Computed values

ordered InSbS1.5Se1.5 (space group R3m, #160), same cell size and shape as Bi2Sb2S3Se3
functional: PET-OMAD-S+D3(BJ) (machine-learned potential)
softest optical mode frequency at q = 0 (negative if unstable): 20.10 1/cm

NbZrAg (space group I4mm)
functional: HSE06 hybrid DFT
remark: doubtful: it includes the strain energy of another functional's geometry
formation enthalpy: 0.10 eV/atom

Rb3CrO3F3 (space group R3, #146), same cell size and shape as Rb3MoO3F3
functional: HSE06 hybrid DFT
calculated energy gap: 4.12 eV

Gd2Co2Si3Ge3 (space group C2)
functional: HSE06 hybrid DFT
calculated energy gap: 0.00 eV

AgBiOTe (space group Cmme, #67), 1.5 GPa
functional: HSE06 hybrid DFT
softest optical mode frequency at q = 0 (negative if unstable): -33.88 1/cm

W3Al (space group Pm-3n, #223)
functional: r2SCAN meta-GGA
polycrystalline Poisson's ratio ν (Hill average): 0.259
longitudinal acoustic velocity (polycrystalline average): 5.523 km/s
S-wave velocity of the polycrystalline material: 3.148 km/s
ΘD (elastic): 418.6 K

Si4GeSn3 (space group Pmm2), at 1 GPa
functional: SCAN+rVV10
calculated energy gap: 0.00 eV

CdZnSi2SbP3 (space group P1)
functional: DFT (PBEsol)
remark: without LO-TO splitting
highest Γ-point phonon frequency: 466 1/cm

GaFeN8 (space group P-1, #2)
functional: DFT (PBEsol)
remark: doubtful: two programs disagree under PBEsol
formation enthalpy: 0.40 eV/atom

Ba2HFI2 (space group P-4m2, #115), ε = +1.6% along [110], all other strain components zero
functional: r2SCAN meta-GGA
average nearest-neighbor distance ⟨dNN⟩: 3.006 Å
minimum first-shell distance around F: 2.717 Å
longest F–neighbour distance in the first coordination sphere: 2.717 Å

BaMgRh2N2 (space group P4/mmm, #123), same cell size and shape as CaMgRh2N2
functional: HSE06 hybrid DFT
remark: without LO-TO splitting
highest Γ-point phonon frequency: 843 1/cm

ordered Rb0.8K0.2H (space group R-3m, #166), (0001) biaxial strain, ε∥ = -3%, ε⊥ = 0
functional: DFT (PBEsol)
remark: without LO-TO splitting
highest Γ-point phonon frequency: 785 1/cm

ordered In0.25Ga0.75P0.75Sb0.25 (space group R3m, #160)
functional: DFT-LDA
mean density of states in a window of roughly ±0.2 eV centred on EF: 0.136 states/eV per atom

TaFeCoPb (space group F-43m, #216)
functional: DFT-LDA
formation enthalpy: 0.13 eV/atom

full-Heusler Sr2AuBi
functional: PBE0
calculated energy gap: 1.15 eV

K2InH5 (space group P4/mmm, #123)
functional: LDA (VWN)
electron effective mass m*: 0.39 m₀